With Stillinger-Weber (force field), we obtain for CdZnTeSe [Pmm2] a mixing energy relative to CdZnTe$_2$ and CdZnSe$_2$ in the P-4m2 structure of 15.75 meV/atom.